DFT (r2SCAN) gives Ba3Ru4Ga12 (space group P4/mmm) a crystal density of 6.19 g/cm3, a cohesive energy Ec of 3.89 eV atom⁻¹ and an electronic density of states at the Fermi level N(EF) of 0.441 per eV per atom.
DFT (r2SCAN) gives the (20-1) surface plane of Ta11TiHfBi3O36 (space group P1) (remark: may be polar) an E_surf of 0.9 J m-2.
DFT (r2SCAN) predicts that the (10-12) surface plane of AlScO3 (space group P6_3/mmc) has an E_surf of 1.6 J m-2.
DFT (r2SCAN) predicts that the (110) surface plane of Zn3MgTe4 (space group I-42m) has an E_surf of 0.3 J m-2.
DFT (r2SCAN) predicts that Na2Zn11S12 (space group P-4m2) has a volume of 20 A^3/atom.
r2SCAN+rVV10 predicts that N2OP7F35 (space group P3m1) has a crystal density of 2.59 g/cm3, a signed distance to the hull of all other phases (positive above) of 21 meV per atom and a cohesive energy Ec of 4.15 eV atom⁻¹.
DFT-PBEsol gives CsB3H (space group I4/mmm) a net magnetic moment μ of 0.0 μB per atom.
r2SCAN+rVV10 gives ScCu4O5 (space group I4/m) a G-modulus of 39 GPa and a modulus of elasticity of 109 GPa.